Simulation summary

| Formula | Symmetry | Case | Theory | Remark | Result |
|---|---|---|---|---|---|
| (100) silicon with a 2×1 dimer reconstruction and every dimer atom singly H-terminated | - | etch step (*Si)2(*SiH)Si• + IF5(g) → (*Si)2(*SiH)SiF + IF4(g) (the dangling bond taking F from IF5), simulation cell of 1.18 nm² | HSE06-D3(BJ)//r²SCAN+rVV10 with a ωB97M-V cluster correction | not checked against measurements | ΔE_ads prior to reaction (< 0 when bound) -0.37 eV |
| the reaction SiHCl3* → SiHCl2* + Cl* on Si-terminated ZrSi2(021) (axes c < a < b) | - | - | optB88-vdW//rev-vdW-DF2 | the same calculation in rev-vdW-DF2 missed its lab check; the saddle is mainly another motion than the bond's breaking | activation energy from the adsorbed reactant 0.35 eV; E_TS − E(gas-phase reactant) -0.12 eV |
| hydroxylated (-111) facet of m-HfO2 bearing 2.3 terminal and 2.3 bridging OH groups plus 2.3 adsorbed H2O per nm² | - | surface O atom (bonded to H and Hf, and to Hf of the adsorbate; accepting an H bond from O; 0.3 Å below the adsorbate-free surface's top heavy atom) beside intact adsorbed Hf(NEtMe)4, coverage 0.76 × 10¹⁴ cm⁻² | PBEsol ΔSCF on r²SCAN+rVV10 geometries | its lab check passed, but had no case like this; at best metastable, as a reacted form is lower; a bond of the surface opens | E_B(O 1s) (adsorbate-free surface E_vac = 0, calibrated to one experimental line) 536.00 eV; ΔE_B(O 1s) relative to the substrate line 1.12 eV |
| rhombohedral Bi2Se3 | - | C_Bi center | r²SCAN+rVV10 with HSE06 band edges | this method missed its lab check | highest thermodynamically stable charge state 1 e; minimum stable charge state 0.00 e |
| ZrSiO4 | I41/amd | Be on Si's site | HSE06 | a charge may not be stable; the host's gap may be too narrow | (2+/+) charge transition level above the VBM 0.19 eV; (2+/+) charge transition level below the CBM 6.27 eV; (+/0) charge transition level above the VBM 1.17 eV; (+/0) charge transition level below the CBM 5.29 eV; (0/−) charge transition level above the VBM 1.29 eV; (0/−) charge transition level below the CBM 5.17 eV |
| surface dissociation step SiFI3* + * → SiFI2* + I* on Co/Si-terminated CoSi2(110) | - | - | harmonic transition-state theory on r²SCAN+rVV10//rev-vdW-DF2 | the same calculation in rev-vdW-DF2 missed its lab check on barriers | 200 °C forward rate constant, log10(k/s⁻¹) 10.0; 300 °C forward rate constant, log10(k/s⁻¹) 10.5; 400 °C forward rate constant, log10(k/s⁻¹) 10.9; log10 of the reverse rate constant in s⁻¹ at 300 °C, per site at unit coverages -4.7; log10 of the reactive uptake coefficient per gas-surface collision at T = 300 °C 0.0 |
| NiAl bicrystal (CsCl structure type) with Ni atoms replaced by Mo at its Σ9 (221)[1-10] symmetric tilt boundary | - | number of solute atoms per unit GB area = 4.06 nm⁻² | r²SCAN + Landauer transport | this method missed its lab check on pure metals' clean boundaries; a lower structure may exist; may not be converged | change in specific resistance relative to the clean grain boundary 0.28 fΩ m²; ASR (area-specific resistance) 1.40 fΩ m²; average electron reflection coefficient 59.7 %; Landauer conductance per unit area 0.4267 ×10¹⁵ S/m² |
| breakdown of CHCN already adsorbed on Hf/N-terminated HfN(100) into CH* and CN* | - | - | optB88-vdW//rev-vdW-DF2 | not checked against measurements | reaction energy with each species adsorbed separately 1.33 eV |
| bare β-Ga2O3(010) | - | N atom (bonded to 2 H and C, and to Ga of the surface; donating an H bond to O) of intact adsorbed aniline, coverage 0.73 per nm² | HSE06 ΔSCF on r²SCAN+rVV10 geometries | its lab check passed, but had no case like this; the surface is metastable, as it has a lower form | E_B(N 1s) (adsorbate-free surface E_vac = 0, calibrated to one experimental line) 406.24 eV |
| the aqueous cleavage of the Ge-O bond of GeH3-OH by HF | - | 3 further explicit waters, etchant at 1 mol/L, associative path | ωB97M-V/C-PCM//B3LYP-D4 | this method missed its lab check | free energy of intermediate 2 (an adduct) with respect to the isolated reactants at 25 °C 1.9 kJ/mol; G(product complex) − G(separated reactants) at 25 °C 18.3 kJ/mol |
| zinc blende SeZn | #216 | Ga_Zn center, net charge +1 per defect, number density 1 x 10^20/cm^3, scattering by free charge carriers excluded | r²SCAN + T-matrix and Boltzmann transport | this method missed its lab check on dopants that give free carriers; the defect's scattering is probably a little low | avg. phonon-defect relaxation rate 1/τ_def (f = 0.5 THz) 0.0079 ns⁻¹; avg. phonon-defect relaxation rate 1/τ_def (f = 1 THz) 0.13 ns⁻¹; avg. phonon-defect relaxation rate 1/τ_def (f = 1.5 THz) 1.2 ns⁻¹; avg. phonon-defect relaxation rate 1/τ_def (f = 2 THz) 13 ns⁻¹; avg. phonon-defect relaxation rate 1/τ_def (f = 3 THz) 22 ns⁻¹ |
| monoclinic O2Zr | - | Cl_O-Ga_Zr, charge -1, spin 1/2, on the O site with 3 Zr at a mean 2.09 Å, about C1 symmetry, nucleus: Zr with 7 O at 2.05 to 2.30 Å, 3.29 Å from the atom with the most spin | r²SCAN on HSE06 geometries | not checked against measurements; this charge is never the stable one | ⁹¹Zr quadrupole coupling constant C_Q -21.6 MHz |
| S2W | - | primary knock-on tungsten atom, 2H stacking, 6 S nearest neighbours, 0 K, 150-atom cell with r2SCAN+rVV10 lattice parameters, initial velocity roughly 3° from [10-10], at 65° to a bond, line of flight passing 1.4 Å from the W atom 2.8 Å ahead, individual trajectory for a 35.7 eV recoil | PBEsol on r²SCAN geometries | not checked against measurements | excess potential energy ΔE_pot over the pristine lattice at the trajectory's highest-energy snapshot 26.72 eV |
| reaction [Ag(CH2N5)(H2O)] + CH2N5⁻ ⇌ [Ag(CH2N5)2]⁻ + H2O in aqueous solution | - | ligand, in any protonation state: 5-aminotetrazolate | DLPNO-CCSD(T)/CBS//B3LYP-D4 plus ωB97M-V/SMD solvation with no outer waters | the same calculation in ωB97M-V/SMD missed its lab check; the method's mean absolute error on like measurements is 9.5 log units | log K for binding at 25 °C 7.1 |
| amorphous Ga-Zn mixed oxide with a molar Ga-to-Zn ratio of 1:2 | - | Zn atom (bonded to 4 O; 3.77 Å from the defect) at an O vacancy (charge 0; the missing O was bonded to 3 Ga; nearest metals Ga at 1.4 Å, Ga at 1.7 Å, Ga at 2.4 Å, Zn at 3.4 Å and Zn at 3.7 Å) | HSE06 on r²SCAN geometries | such values missed their lab check; a learned potential made the glass; includes a lasting rearrangement of the glass | zinc-67 quadrupolar coupling C_Q -14.6 MHz |
| ScF3(100) at its sixfold site | - | reaction Sc(CO)2* + 3 F* → Sc vacancy + ScF3(CO)2(g) at a top Sc atom (originally bonded to 6 F), 1.62 nm² cell | r²SCAN+rVV10 | not checked against measurements; a state may be metastable; includes a rearrangement of the surface; the vacancy's form may be peculiar to r2SCAN+rVV10 | E_des(etch product) 3.62 eV |
| α-Al2O3 | #167 | Pt_i center, spin-polarized, total moment 1 μB at charge state +3 and 0 μB at charge state +2 | HSE06 | the same atoms are lower as another defect | (3+/2+) charge transition level above the VBM 2.73 eV; (3+/2+) charge transition level below the CBM 5.38 eV |
| atomic nitrogen on Ru(10-11) | - | N adlayer at 4.5 at./nm² (3 at./cell), energetically preferred site of the most weakly held atom, rest of the layer still on the surface | rev-vdW-DF2 | - | signed vertical distance of N above the clean slab's top atoms 1.14 Å; shortest N–Ru distance 1.93 Å; distance from N to its nearest N neighbor in the adlayer 3.59 Å; net Bader charge of N -0.80 e |
| MgO | #225 | Ni_Mg center, charge -1, spin 1/2, about D2h symmetry, nucleus: Mg with 6 O at 1.99 to 2.12 Å, 4.23 Å from the atom with the most spin, mean of 2 alike | r²SCAN on HSE06 geometries | the isotropic part lacks core polarization | ²⁵Mg isotropic hyperfine coupling constant -0.54 MHz; anisotropic ²⁵Mg hyperfine coupling constant b (A∥ = a + 2b) -0.11 MHz |
| amorphous In-Zn mixed oxide with a molar In-to-Zn ratio of 1:5 | - | Zn atom (bonded to 5 O at 2.03 to 2.28 Å), defect-free, melt-quenched sample 5 | LAK on r²SCAN geometries | such values missed their lab check; a learned potential made the glass | zinc-67 quadrupolar coupling C_Q 18.4 MHz |
| a-InGaZnO4 (low density, 4.75 g/cc) | - | O atom (neighbours Ga at 1.85 Å (which has 4 O), Zn at 1.91 Å (3 O), Ga at 1.92 Å (3 O); 3.11 Å from the defect) at an O vacancy with two H 3.0 Å away (charge +1; as H2; the missing O was bonded to 1 Ga and 2 Zn; the metals nearest to the vacant site are Ga at 1.8 Å, Zn at 2.6 Å, Zn at 2.8 Å, In at 3.1 Å and Ga at 3.7 Å) | HSE06 on r²SCAN geometries | a learned potential made the glass; the structure isn't a minimum in HSE06; this form is never the stable one in HSE06 | l = 0 component of the spin population in the atom's PAW augmentation sphere 0.011 electrons; p-orbital spin population in the atom's PAW sphere 0.063 electrons |
| free-standing 5-cation-layer film of hexagonal P-3m1 La2O3 with (10-10) faces | - | indexing cell: 3.9 × 3.9 × 6.1 Å, adsorbates: none | r²SCAN+rVV10 | not checked against measurements | ⟨d_M–O⟩ for μ_2-O at the lower-E_vac surface 2.22 Å; mean Bader charge on O atoms coordinated by 2 cations on the lower-vacuum-level face -1.35 e; ⟨d_M–O⟩ for μ_4-O at the lower-E_vac surface 2.47 Å; mean Bader charge on O atoms coordinated by 4 cations on the lower-vacuum-level face -1.39 e |
| near-interfacial oxygen vacancy in the Si4O5N2/Si(001) system | - | distance to interface 2 = 4.8 Å, in a-Si4O5N2, Si coordination number 2 | HSE06 | one site in one model; one charge is only metastable; the carrier is trapped on other atoms nearby; its rebonding leaves an atom further out short of a bond; this method missed its lab check | E(+1/0) − E_V, with E_V of Si -0.72 eV; depth of the (+1/0) transition level below the Si conduction band edge 1.85 eV; thermodynamic transition level ε(+1/0) relative to the valence band maximum of amorphous Si4O5N2 1.64 eV; E_C − E_t (+1/0, a-Si4O5N2) 4.36 eV |
| rutile SnO2 | P42/mnm | W on Sn's site, charge +1, spin 1/2, about D2h symmetry, nucleus: W with 6 O at 1.95 to 1.99 Å, part of the defect and with the most spin | PBEsol on HSE06 geometries | sensitive to the k-mesh | spin density integrated over the atom's Voronoi cell 0.673 electrons |